{"compound": "Cs₂NaCoF₆", "space_group": "No. 166", "method": "r2SCAN+rVV10", "largest atomic spin magnetic moment [Bohr magnetons]": 3.207}
{"compound": "RbCrSe₂", "space_group": "No. 166", "system": "(11-20)-oriented surface, film 5.7 angstroms in thickness", "method": "optB88-vdW", "largest atomic spin magnetic moment [Bohr magnetons]": 3.252}